Simulation summary

Q: What does harmonic transition-state theory on rev-vdW-DF2 give for CH2CHCH2* → CH2CHCH* + H* on Al/Rh-terminated RhAl(110) (remark: this method missed its lab check on barriers)?
A: The log10 k_fwd (s⁻¹) at 200 °C is 3.1, the log10 k_fwd (s⁻¹) at 300 °C is 4.8, the log10 k_fwd (s⁻¹) at 400 °C is 6.0 and the common logarithm of the rate constant of the back reaction in s⁻¹ per site, at 300 °C and unit coverages is 8.3.

Q: What does harmonic transition-state theory on optB88-vdW//rev-vdW-DF2 give for the reaction CH3NH* → CH2NH* + H* on Al-terminated θ-CuAl2(001) (remark: the same calculation in rev-vdW-DF2 missed its lab check on barriers; the barrier may be too low, as DFT didn't follow the whole path)?
A: The log10 k_fwd (s⁻¹) at 200 °C is -0.1, the log10 k_fwd (s⁻¹) at 300 °C is 2.2, the log10 k_fwd (s⁻¹) at 400 °C is 3.8 and the common logarithm of the rate constant of the back reaction in s⁻¹ per site, at 300 °C and unit coverages is 1.1.

Task: estimate the harmonic transition-state theory on RPBE//rev-vdW-DF2 result for the reaction Rh(CH2CHCHCH2)(Cp)* + H* → Rh(CH2CHCHCH2)* + CpH* on Rh(211) (remark: the path may rise further; only an estimate, as no saddle converged).
Answer: 200 °C forward rate constant per site at unit coverages, log10(k/s⁻¹) -4.6, 300 °C forward rate constant per site at unit coverages, log10(k/s⁻¹) -1.5, 400 °C forward rate constant per site at unit coverages, log10(k/s⁻¹) 0.7 and common logarithm of the rate constant of the back reaction in s⁻¹ per site, at 300 °C and unit coverages -11.9

Q: What does harmonic transition-state theory on optB88-vdW//rev-vdW-DF2 give for the decomposition of surface-bound Nb(CH3)2Cl2 to surface-bound Nb(CH3)Cl2 and CH3 on silicon-terminated NbSi2(10-12) (remark: the same calculation in rev-vdW-DF2 missed its lab check on barriers; the surface itself rearranges; only an estimate, as no saddle converged)?
A: The log10 k_fwd (s⁻¹) at 200 °C is 12.7, the log10 k_fwd (s⁻¹) at 300 °C is 12.7, the log10 k_fwd (s⁻¹) at 400 °C is 12.7 and the common logarithm of the rate constant of the back reaction in s⁻¹ per site, at 300 °C and unit coverages is 3.4.

Task: estimate the harmonic transition-state theory on r²SCAN+rVV10//rev-vdW-DF2 result for the reaction CH2NH2* → CH2NH* + H* on Al-terminated γ-TiAl(110) (remark: the same calculation in rev-vdW-DF2 missed its lab check on barriers; the slab's lower magnetic state isn't used).
Answer: log10 k_fwd (s⁻¹) at 200 °C 3.0, log10 k_fwd (s⁻¹) at 300 °C 4.8, log10 k_fwd (s⁻¹) at 400 °C 6.0 and common logarithm of the rate constant of the back reaction in s⁻¹ per site, at 300 °C and unit coverages 0.2

Task: estimate the harmonic transition-state theory on r²SCAN+rVV10//rev-vdW-DF2 result for the MoSi2(10-11) surface reaction SiHF* → SiH* + F* (hexagonal crystal structure, Si-terminated slab) (remark: the same calculation in rev-vdW-DF2 missed its lab check on barriers).
Answer: log10 k_fwd (s⁻¹) at 200 °C 8.3, log10 k_fwd (s⁻¹) at 300 °C 9.0, log10 k_fwd (s⁻¹) at 400 °C 9.5 and common logarithm of the rate constant of the back reaction in s⁻¹ per site, at 300 °C and unit coverages 7.2

Q: What does harmonic transition-state theory on RPBE//rev-vdW-DF2 give for the acac-release step SiHOC(CH3)(CHC(CH3)(O))* ⟶ acac* + SiH* at the Cu(111) surface (acac: acetylacetonate)?
A: The log10 k_fwd (s⁻¹) at 200 °C is 4.8, the log10 k_fwd (s⁻¹) at 300 °C is 6.2, the log10 k_fwd (s⁻¹) at 400 °C is 7.2 and the common logarithm of the rate constant of the back reaction in s⁻¹ per site, at 300 °C and unit coverages is 10.9.

Q: What does harmonic transition-state theory on r²SCAN+rVV10//rev-vdW-DF2 give for the reaction Ru(CH2CHCH2)2(cod)* → Ru(CH2CHCH2)(cod)* + CH2CHCH2* on Ru(0001) (cod: 1,5-cyclooctadiene) (remark: the same calculation in rev-vdW-DF2 missed its lab check on barriers; it probably has a faster way to split; only an estimate, as no saddle converged)?
A: The log10 k_fwd (s⁻¹) at 200 °C is 9.3, the log10 k_fwd (s⁻¹) at 300 °C is 10.0, the log10 k_fwd (s⁻¹) at 400 °C is 10.6, the common logarithm of the rate constant of the back reaction in s⁻¹ per site, at 300 °C and unit coverages is -16.4 and the log₁₀ of the surface reaction probability per collision from the gas phase at 300 °C is 0.0.

Task: estimate the harmonic transition-state theory on rev-vdW-DF2 result for the formation of Ir(1,5-COD)* and cyclo[C(CH2)CHCHCHCH]* from Ir(cyclo[C(CH2)CHCHCHCH])(1,5-COD)* on Ir(211) (cod: 1,5-cyclooctadiene) (remark: this method missed its lab check on barriers).
Answer: log10 k_fwd (s⁻¹) at 200 °C 9.6, log10 k_fwd (s⁻¹) at 300 °C 10.2, log10 k_fwd (s⁻¹) at 400 °C 10.7 and common logarithm of the rate constant of the back reaction in s⁻¹ per site, at 300 °C and unit coverages -0.3

Q: What does harmonic transition-state theory on rev-vdW-DF2 give for the cleavage of one H atom from adsorbed CH3NH2 to form CH3NH* and H* on the Sc/Si termination of ScSi(010) (axes chosen so that c < a < b) (remark: this method missed its lab check on barriers; the program warned about an electronic state)?
A: The log10 k_fwd (s⁻¹) at 200 °C is 3.9, the log10 k_fwd (s⁻¹) at 300 °C is 5.3 and the log10 k_fwd (s⁻¹) at 400 °C is 6.3.

Task: estimate the harmonic transition-state theory on RPBE//rev-vdW-DF2 result for the dissociation of Mo(HI)(NH)I2* into Mo(NH)I2* and HI* on Mo/N-terminated β-Mo2N(001) (remark: a bond is so stretched that an adsorbate may be little more than its pieces; the program warned about an electronic state; the path may not begin at the reactant's pose; only an estimate, as no saddle converged).
Answer: log10 k_fwd (s⁻¹) at 200 °C 9.9, log10 k_fwd (s⁻¹) at 300 °C 10.4 and log10 k_fwd (s⁻¹) at 400 °C 10.7

Task: estimate the harmonic transition-state theory on RPBE//rev-vdW-DF2 result for the step in which adsorbed AlH(CH3)2 and adsorbed ScI3 react to give adsorbed AlH(CH3)2I and adsorbed ScI2 on Al/Sc-terminated Al3Sc(111) (remark: the saddle is only one stage's, and another may be higher; DFT didn't follow the whole path).
Answer: 200 °C forward rate constant per site at unit coverages, log10(k/s⁻¹) 2.1, 300 °C forward rate constant per site at unit coverages, log10(k/s⁻¹) 3.8, 400 °C forward rate constant per site at unit coverages, log10(k/s⁻¹) 5.0 and common logarithm of the rate constant of the back reaction in s⁻¹ per site, at 300 °C and unit coverages 11.1

Q: What does harmonic transition-state theory on r²SCAN+rVV10//rev-vdW-DF2 give for splitting of SiCl2SiCl3* into SiCl3* + SiCl2* on the mixed nickel/silicon-terminated NiSi(111) surface (remark: the same calculation in rev-vdW-DF2 missed its lab check on barriers; an earlier saddle may be higher)?
A: The log10 k_fwd (s⁻¹) at 200 °C is 8.3, the log10 k_fwd (s⁻¹) at 300 °C is 9.0, the log10 k_fwd (s⁻¹) at 400 °C is 9.5 and the common logarithm of the rate constant of the back reaction in s⁻¹ per site, at 300 °C and unit coverages is 1.1.

Task: estimate the harmonic transition-state theory on r²SCAN+rVV10//rev-vdW-DF2 result for IrF* dissociation into Ir* + F* over Si-terminated IrSi(011) (axis order b < a < c) (remark: the same calculation in rev-vdW-DF2 missed its lab check on barriers; the saddle has no imaginary mode on a rigid slab; an earlier saddle may be higher).
Answer: log10 k_fwd (s⁻¹) at 200 °C 7.6, log10 k_fwd (s⁻¹) at 300 °C 8.4, log10 k_fwd (s⁻¹) at 400 °C 8.9 and common logarithm of the rate constant of the back reaction in s⁻¹ per site, at 300 °C and unit coverages -1.2

Q: What does harmonic transition-state theory on optB88-vdW//rev-vdW-DF2 give for SiHSiH* dissociation to 2 SiH* on Mo(321) (remark: the same calculation in rev-vdW-DF2 missed its lab check on barriers)?
A: The log10 k_fwd (s⁻¹) at 200 °C is 8.9, the log10 k_fwd (s⁻¹) at 300 °C is 9.6, the log10 k_fwd (s⁻¹) at 400 °C is 10.1 and the common logarithm of the rate constant of the back reaction in s⁻¹ per site, at 300 °C and unit coverages is 7.5.

Task: estimate the harmonic transition-state theory on rev-vdW-DF2 result for ligand loss from Al(CH3CH(CH2)CH3)2F* to give Al(CH3CH(CH2)CH3)F* and CH3CH(CH2)CH3* on aluminum/cobalt-terminated CoAl(110) (remark: this method missed its lab check on barriers; an earlier saddle may be higher; no saddle was found on the path).
Answer: log10 k_fwd (s⁻¹) at 200 °C 13.0, log10 k_fwd (s⁻¹) at 300 °C 13.1, log10 k_fwd (s⁻¹) at 400 °C 13.1, common logarithm of the rate constant of the back reaction in s⁻¹ per site, at 300 °C and unit coverages 8.7 and log₁₀ of the surface reaction probability per collision from the gas phase at 300 °C 0.0

Task: estimate the harmonic transition-state theory on rev-vdW-DF2 result for the reaction AlH2(Cp)* → AlH(Cp)* + H* on Al-terminated Al3Ta(110) (remark: this method missed its lab check on barriers).
Answer: log10 k_fwd (s⁻¹) at 200 °C 5.9, log10 k_fwd (s⁻¹) at 300 °C 7.3, log10 k_fwd (s⁻¹) at 400 °C 8.4 and log₁₀ of the surface reaction probability per collision from the gas phase at 300 °C 0.0

Q: What does harmonic transition-state theory on optB88-vdW//rev-vdW-DF2 give for the reaction Rh(CH3NC(CH2)NCH3)(CO)2* → Rh(CO)2* + CH3NC(CH2)NCH3* on Si-terminated MnP-type RhSi(011) (axes b < a < c) (remark: the same calculation in rev-vdW-DF2 missed its lab check on barriers)?
A: The log10 k_fwd (s⁻¹) at 200 °C is 10.5, the log10 k_fwd (s⁻¹) at 300 °C is 11.0, the log10 k_fwd (s⁻¹) at 400 °C is 11.4 and the common logarithm of the rate constant of the back reaction in s⁻¹ per site, at 300 °C and unit coverages is 7.9.

Task: estimate the harmonic transition-state theory on RPBE//rev-vdW-DF2 result for the reaction Ti(CH3NCH2)(N(CH3)2)2(Cp)* → Ti(N(CH3)2)2(Cp)* + CH3NCH2* on Al-terminated Al3Ti(110).
Answer: log10 k_fwd (s⁻¹) at 200 °C 6.4, log10 k_fwd (s⁻¹) at 300 °C 7.4, log10 k_fwd (s⁻¹) at 400 °C 8.1 and common logarithm of the rate constant of the back reaction in s⁻¹ per site, at 300 °C and unit coverages -0.6

Q: What does harmonic transition-state theory on RPBE//rev-vdW-DF2 give for the reaction Ni(CH2CHCH2)* → Ni* + CH2CHCH2* on Ni-terminated δ-Ni2Si(100) (axes b < a < c) (remark: the saddle has no imaginary mode on a rigid slab)?
A: The log10 k_fwd (s⁻¹) at 200 °C is 10.6, the log10 k_fwd (s⁻¹) at 300 °C is 11.0, the log10 k_fwd (s⁻¹) at 400 °C is 11.3 and the common logarithm of the rate constant of the back reaction in s⁻¹ per site, at 300 °C and unit coverages is 9.9.

Task: estimate the harmonic transition-state theory on rev-vdW-DF2 result for the surface reaction NH2(a) → NH(a) + H(a) on the N termination of ε-TaN(10-11) (remark: this method missed its lab check on barriers).
Answer: log10 k_fwd (s⁻¹) at 200 °C 4.3, log10 k_fwd (s⁻¹) at 300 °C 5.8, log10 k_fwd (s⁻¹) at 400 °C 6.9 and common logarithm of the rate constant of the back reaction in s⁻¹ per site, at 300 °C and unit coverages -1.0

Q: What does harmonic transition-state theory on RPBE//rev-vdW-DF2 give for the reaction Al(N(CH3)2)Cl* → AlCl* + N(CH3)2* on Al/Ni-terminated NiAl(110)?
A: The log10 k_fwd (s⁻¹) at 200 °C is 3.1, the log10 k_fwd (s⁻¹) at 300 °C is 4.9, the log10 k_fwd (s⁻¹) at 400 °C is 6.2 and the common logarithm of the rate constant of the back reaction in s⁻¹ per site, at 300 °C and unit coverages is 12.1.

Task: estimate the harmonic transition-state theory on rev-vdW-DF2 result for the elementary step CH2CO* + * → CH2* + CO* on W(110) (remark: this method missed its lab check on barriers).
Answer: log10 k_fwd (s⁻¹) at 200 °C 6.1, log10 k_fwd (s⁻¹) at 300 °C 7.3, log10 k_fwd (s⁻¹) at 400 °C 8.2, common logarithm of the rate constant of the back reaction in s⁻¹ per site, at 300 °C and unit coverages 4.4 and log₁₀ of the surface reaction probability per collision from the gas phase at 300 °C 0.0

Q: What does harmonic transition-state theory on RPBE//rev-vdW-DF2 give for the reaction CHCHCCHCHC* → CCHCHCCHC* + H* on Si-terminated C49-TiSi2(021) (axes a < c < b) (remark: the surface itself rearranges)?
A: The log10 k_fwd (s⁻¹) at 200 °C is 7.2, the log10 k_fwd (s⁻¹) at 300 °C is 8.4 and the log10 k_fwd (s⁻¹) at 400 °C is 9.2.

Task: estimate the harmonic transition-state theory on rev-vdW-DF2 result for Al(CH3)Cl2* → Al(CH3)Cl* + Cl* on Al/Ir-terminated IrAl(110) (remark: this method missed its lab check on barriers).
Answer: log10 k_fwd (s⁻¹) at 200 °C 10.5, log10 k_fwd (s⁻¹) at 300 °C 11.0, log10 k_fwd (s⁻¹) at 400 °C 11.3, common logarithm of the rate constant of the back reaction in s⁻¹ per site, at 300 °C and unit coverages 10.8 and log₁₀ of the surface reaction probability per collision from the gas phase at 300 °C 0.0

Q: What does harmonic transition-state theory on optB88-vdW//rev-vdW-DF2 give for HCHO(a) → CH2(a) + O(a) on the Si-terminated (110) face of Mo3Si (remark: the same calculation in rev-vdW-DF2 missed its lab check on barriers)?
A: The log10 k_fwd (s⁻¹) at 200 °C is 7.2, the log10 k_fwd (s⁻¹) at 300 °C is 8.2, the log10 k_fwd (s⁻¹) at 400 °C is 9.0, the common logarithm of the rate constant of the back reaction in s⁻¹ per site, at 300 °C and unit coverages is 0.6 and the log₁₀ of the surface reaction probability per collision from the gas phase at 300 °C is 0.0.

Q: What does harmonic transition-state theory on RPBE//rev-vdW-DF2 give for the reaction C6H6* → cyclo[CCHCHCHCHCH]* + H* on Si-terminated TiSi(210) (axes b < c < a) (remark: the reactant is unbound in this method, so this means little)?
A: The log10 k_fwd (s⁻¹) at 200 °C is 2.6, the log10 k_fwd (s⁻¹) at 300 °C is 4.4 and the log10 k_fwd (s⁻¹) at 400 °C is 5.7.

Task: estimate the harmonic transition-state theory on rev-vdW-DF2 result for the reaction CH2CHCH2* → CH2CH* + CH2* on Co/Si-terminated CoSi(100) (remark: this method missed its lab check on barriers; the barrier may be too low, as DFT didn't follow the whole path).
Answer: log10 k_fwd (s⁻¹) at 200 °C 1.6, log10 k_fwd (s⁻¹) at 300 °C 3.6, log10 k_fwd (s⁻¹) at 400 °C 5.0 and common logarithm of the rate constant of the back reaction in s⁻¹ per site, at 300 °C and unit coverages 6.6

Q: What does harmonic transition-state theory on r²SCAN+rVV10//rev-vdW-DF2 give for transfer of one I atom from adsorbed cyclo[CH(SiI2)CHCHCHCH] to the surface, giving cyclo[CH(SiI)CHCHCHCH]*, on the silicon-terminated (10-12) facet of TaSi2 (remark: the same calculation in rev-vdW-DF2 missed its lab check on barriers; the surface itself rearranges)?
A: The log10 k_fwd (s⁻¹) at 200 °C is 11.0, the log10 k_fwd (s⁻¹) at 300 °C is 11.3, the log10 k_fwd (s⁻¹) at 400 °C is 11.5 and the common logarithm of the rate constant of the back reaction in s⁻¹ per site, at 300 °C and unit coverages is 6.9.